[PET-OMAD-S (machine-learned potential)] PtIrNb2Ca (space group Fmm2): cell volume per atom = 20.5 Å3/atom
[r²SCAN] PtNi2B (space group Cmcm), (010) surface, 8.3 Å film: DOS within ~0.2 eV of EF = 0.646 states/eV per atom
[PBEsol] CuSr2AsO (space group P21/m): cell volume per atom = 20.6 Å3/atom
[r²SCAN] BiScMg2O6 (space group R3), tin replacing scandium, 1/7 substitution: a-axis lattice constant = 5.306 Å, c lattice constant = 14.25 Å, ⟨d⟩ from the doped site to its 6 NNs = 2.089 Å, relative variation of the volume per atom = 0.498 %
[HSE06] Ru4Ge3Si3 (space group C2), neutral Si-on-Ru antisite (site 3 of 5), 40-atom cell: calculated largest energy gap near the Fermi level = 0.231 eV, calculated gap between the highest occupied and lowest unoccupied levels = 0.231 eV
[PBEsol+DMFT] NiBaSe2O8 (space group R-3): largest long-lived d-shell local moment in the paramagnetic state = 1.868 μB, highest instantaneous on-site magnetic moment of the d electrons = 1.906 μB
[PET-OMat-S (machine-learned potential)] Fe3B4 (space group Immm), sulfur replacing boron (9-fold site), 1/20 substitution: substitution energy = 2.78 eV
[r²SCAN+rVV10] Mo3S5Se (space group P3m1), neutral S-on-Se antisite, 36-atom cell: average outward movement of the atoms coordinating the defect site = -0.024 Å, maximum host-atom displacement = 0.025 Å
[SevenNet-l3i5 (machine-learned potential)] In2Pt2Sr (space group P21/m): G_Hill = 10.53 GPa, modulus of elasticity (Hill average) = 30.11 GPa, ν (Hill average) = 0.430
[HSEsol] Sr2GdO4 (space group Pbam): magnetization M = 0.86 μB/atom
[r²SCAN] (010) Y2S3 surface (space group Pnma), 7.7 Å thick: IP = 6.13 eV
[r²SCAN+SOC] (110) Mo5Ta4 surface (space group I4/mmm), 13.6 Å thick: surface energy = 2.85 J m-2